| Formula | Space group | Method | Wavelength of the reflectance dip [nm] | Reflectivity at the bottom of the spectral dip [%] |
|---|---|---|---|---|
| Zr5Ru4Rh | P4/mmm | DFT (r2SCAN) | 440 | 46 |
| Sc3Ir4P4 | Immm | DFT (r2SCAN) | 610 | 41 |
| Mg6Zn5Al | Cmmm, no. 65 | DFT (r2SCAN) | 580 | 75 |
| nickel antimonide sulfide (NiSbS) | P2_13, no. 198 | DFT (r2SCAN) | 530 | 43 |
| SrMg2In2 | P4/nmm, no. 129 | DFT (r2SCAN) | 570 | 50 |
| ZrRh3Ge2 | P6_3/mmc, no. 194 | DFT (r2SCAN) | 610 | 43 |
| Zr5AsP4 | Immm, no. 71 | DFT (r2SCAN) | 580 | 35 |
| Sc3RuIn3Sn2 | P-62m | DFT (r2SCAN) | 660 | 45 |
| Sc3PtN | Pnma, no. 62 | DFT (r2SCAN) | 580 | 31 |
| CaAg4Zn2Al | R-3m, no. 166 | DFT (r2SCAN) | 460 | 64 |
| Li6CdIn | Amm2, no. 38 | DFT (r2SCAN) | 520 | 62 |
| Lu2Fe2O7 | Fd-3m, no. 227 | r2SCAN+U | 570 | 15 |